[r2SCAN] Cr₅RbTe₄Se₄ (space group C2/m): net spin moment = 1.07 μB per atom
[r2SCAN] Bi₃PtRhSb (space group C2/m): net spin moment = 0.00 μB per atom